First-principles data

When orthorhombic Ti2GaB3 (space group Imm2) is calculated with MS0 (remark: doubtful: it includes the strain energy of another functional's geometry), the mixing enthalpy with respect to P6/mmm TiB2 and P6/mmm TiGa2 is 331.3 meV per atom.